DFT results

PtSn2NbTe7Se (Pm) was studied in r2SCAN+D3(BJ) (remark: doubtful: the cell and its end members may not have kept one structure), where its enthalpy of mixing ΔH_mix from the P2/m end members NbSn2PtTe8 and NbSn2PtSe8 equals 6.540 meV/atom.